First-principles data

OFR2 gives Al3Fe2 (space group #139) (remark: the magnetic order is undecided) a magnetic moment of 0.03 μB per atom.
r²SCAN+U gives Mg8V5O16 (space group C2/m) (remark: the magnetic order is undecided) a magnetic moment of 0.10 μB per atom.